Simulation summary

According to MS1, HfIr2Ga in I4/mmm has a volume per atom of 15.3 Å³ per atom.